Computed values

## Ca4GeP4 (space group P4_2/nmc), Cr_{Ge} center
HSE06 hybrid DFT results
remark: further charges may be stable
transition level above valence band (+1/0): 0.07 eV
transition level below conduction band (+1/0): 0.73 eV